Simulation summary

We ran r²SCAN on a (100)-oriented tetragonal Nb2MoGa2 surface [No. 127] (10.1 Å film) and found that its work function is 4.28 eV.
When silicon on the nitrogen site in tetragonal SrNbNO2 [No. 99] (1 in 8) is calculated with r²SCAN (remark: doubtful), the net spin moment of the cell is 0.333 μB and the largest spin moment on one atom is 0.098 μB.
When O substituting for N (next to 4 Hf and 2 Zr) in HfZr3TiN5 [I4mm] (1 in 25) is calculated with BEEF-vdW, the density of states within about 0.4 eV of the Fermi level is 0.388 states/eV per atom.
We ran r²SCAN on a (11-20)-oriented rhombohedral PtAuAg2 surface [No. 166] (4.2 Å film) and found that its work function is 4.67 eV.
When Mo substituting for Ta in wolframite InTaO4 [P2/c] (1 in 4) is calculated with HSE, the substitution energy is 4.22 eV.
We ran HSE on a neutral O vacancy (site 5 of 7) in MgCd2Zn4O7 [Cm] (42-atom cell) and found that its calculated widest gap near the Fermi level is 1.583 eV and its calculated gap between filled and empty levels is 1.583 eV.
When the (010) surface of Sc5GaN6 [C2/m] (4.7 Å film) is calculated with HSE, the calculated band gap is 0.45 eV.
We ran OFR2 on a (100)-oriented tetragonal LaRhAgGa2 surface [No. 129] (8.6 Å film) (remark: doubtful: it includes the strain energy of another functional's geometry) and found that its surface energy is 1.23 J/m2.
We ran OFR2 on Bi substituting for Nb in C15 NbCo2 [Fd-3m] (1 in 8) and found that its substitution energy is 1.64 eV.
When orthorhombic Ta3WAl12 [No. 71] is calculated with r²SCAN, the density is 7.073 g/cm³, the mean distance to the nearest neighbour is 2.698 Å, the lattice constant a is 5.406 Å, the lattice constant b is 8.435 Å, the lattice constant c is 10.82 Å and the mean distance from Ta to its 12 nearest neighbours is 2.801 Å.
We ran PET-OMat-S (machine-learned potential) on a (110)-oriented orthorhombic CoPt3Cu2 surface [No. 25] (6.5 Å film) and found that its surface energy is 1.56 J/m2.
We ran r²SCAN on a (001)-oriented tetragonal Ir8Al surface [No. 139] (3.8 Å film) and found that its work function is 5.49 eV.
We ran MACE-MPA-0 (machine-learned potential) on the (11-20) surface of Ta3TiC4 [R-3m] (4.7 Å film) and found that its surface energy is 3.06 J/m2.
When Hf substituting for Y in fergusonite YNbO4 [C2/c] (1 in 8) is calculated with WC (remark: doubtful: it includes the strain energy of another functional's geometry), the substitution energy is 1.74 eV.
When the (100) surface of Ba2SnBi2 [P4/mbm] (8.4 Å film) is calculated with PET-OMAD-S (machine-learned potential) (remark: doubtful: the cells may differ in a second way, such as a distortion that only some of them made, so their differences needn't come from the stated change), the surface energy is 0.41 J/m2.
We ran r²SCAN on orthorhombic W4Ru3Ni [No. 69] and found that its volume is 14.4 Å³/atom.
We ran r²SCAN on a neutral palladium monovacancy (site 1 of 3) in orthorhombic SrPd4Si [No. 51] (24-atom cell, from the pure elements) and found that its formation energy is 1.55 eV.
When a film with its surfaces parallel to the (10-10) planes of GdPdAl (about 12 Å thick, with Lu for the outermost Gd) is calculated with HSE, the work function is 3.25 eV.
When orthorhombic Pd4Ag [No. 71] is calculated with HSE (remark: doubtful: it includes the strain energy of another functional's geometry), the formation energy is -0.04 eV/atom.
We ran r²SCAN on hexagonal NbMoN2 [No. 194] and found that its lattice constant a is 2.904 Å and its lattice constant c is 11.44 Å.
We ran GAM on the (100) surface of Na3CrO4 [I-42m] (12.5 Å film) and found that its work function is 3.14 eV.
When a neutral V-on-Nb antisite in NbVGe2Sb2 [P4mm] (24-atom cell, from the pure elements) is calculated with r2SCAN+D3(BJ), the formation energy is 0.73 eV.
We ran GGA-PBEsol on a neutral Se vacancy (next to 4 Zn) in Be2CdZn2Se5 [R3m] (40-atom cell) and found that its calculated widest gap near the Fermi level is 0.910 eV and its calculated gap between filled and empty levels is 0.910 eV.
When a (11-20)-oriented rhombohedral Co2PdNi4 surface [No. 166] (3.8 Å film) is calculated with GGA-PBEsol, the work function is 4.64 eV.